Compound	Symmetry	System	Theory	Result
monoclinic Ni3PtSi4	#6	(001)-plane biaxial strain: -0.8%	PBE	near-Fermi-level density of states (DOS, window half-width ≈ 0.4 eV) 0.282 states/eV per atom
orthorhombic PtIr5W6	#25	2.5 GPa	PW91	near-Fermi-level density of states (DOS, window half-width ≈ 0.4 eV) 0.592 states/eV per atom
monoclinic NbTaZrTiS8	#10	-	LDA	near-Fermi-level density of states (DOS, window half-width ≈ 0.4 eV) 0.404 states/eV per atom
tetragonal RuHfSr2O6	#124	-	PBEsol	near-Fermi-level density of states (DOS, window half-width ≈ 0.4 eV) 0.466 states/eV per atom; highest spin magnetic moment among all atomic sites 0.000 μB
orthorhombic W3NbS8	#25	+2.4% [001] uniaxial strain	LDA	near-Fermi-level density of states (DOS, window half-width ≈ 0.4 eV) 0.227 states/eV per atom
trigonal AlGa5N4P2	#156	(0001)-plane biaxial strain: -4.5%	PBE+D4	near-Fermi-level density of states (DOS, window half-width ≈ 0.4 eV) 0.121 states/eV per atom
monoclinic V3TiO8	#10	-	PBEsol	near-Fermi-level density of states (DOS, window half-width ≈ 0.4 eV) 0.458 states/eV per atom; spin polarisation in the vicinity of the Fermi level 79.95 %; highest spin magnetic moment among all atomic sites 1.132 μB
tetragonal ZnCaTe2Se8	#82	4 GPa	PBE	near-Fermi-level density of states (DOS, window half-width ≈ 0.4 eV) 0.465 states/eV per atom
monoclinic ordered Ni2Ge0.25Si0.75	#6	-2.4% [001] uniaxial strain	PBE	near-Fermi-level density of states (DOS, window half-width ≈ 0.4 eV) 0.413 states/eV per atom; uniaxial normal stress (compression negative) -4.969 GPa
tetragonal VO	#139	shear strain of +1.8% between the [110] and [001] directions	LDA	near-Fermi-level density of states (DOS, window half-width ≈ 0.4 eV) 0.801 states/eV per atom; highest spin magnetic moment among all atomic sites 1.420 μB; strain energy E_s -0.529 meV/atom; shear stress -1.055 GPa
tetragonal Sn	#129	-	PBEsol	near-Fermi-level density of states (DOS, window half-width ≈ 0.4 eV) 0.555 states/eV per atom; highest phonon frequency at q = 0 for the cell used in the calculation 120.9 cm^-1
NbWTi2Se8	P3m1	at 6 GPa	revPBE	near-Fermi-level density of states (DOS, window half-width ≈ 0.4 eV) 0.414 states/eV per atom